Computed values

atomic N on the Ru(10-11) surface, 1.5 N atoms/nm², most stable site
functional: RPBE on rescaled rev-vdW-DF2 geometries
remark: the same calculation in rev-vdW-DF2 missed its lab check on pure metals
binding energy of N to the surface with respect to gaseous NH₃ minus 3/2 H₂ (negative when exothermic): 0.12 eV